First-principles data

## bare (11-20) face of GaN, reaction Zn(C2H5)2(g) → ZnC2H5* + C2H5* (dissociative adsorption; ZnC2H5 goes to the N atom and C2H5 to the Ga atom) at two bonded surface atoms (bare Ga and bare N), 1.14 nm² cell
r2SCAN+rVV10 results
post-reaction bond distance R(Zn-N) of the newly formed bond: 1.86 Å
post-reaction bond distance R(C-Ga) of the newly formed bond: 1.97 Å